Computed values

- SiSe2 in I4/mcm, self-trapped electron: r2SCAN+rVV10 (remark: no self-trapped carrier was found) E_trap 0.00 eV
- AuSeO3 in P-1, self-trapped hole: r2SCAN+rVV10 E_trap 0.13 eV, energy level above the valence band maximum 0.42 eV, distortion energy E_dist 0.29 eV
- 9R perovskite barium metasilicate, self-trapped hole (STH): DFT-r2SCAN E_trap 0.56 eV, energy level above the valence band maximum 1.99 eV, distortion energy E_dist 1.43 eV
- K3P6N11 in P4132, #213, self-trapped hole (STH): DFT-r2SCAN E_trap 0.32 eV, energy level above the valence band maximum 1.12 eV, distortion energy E_dist 0.80 eV, hopping barrier 0.09 eV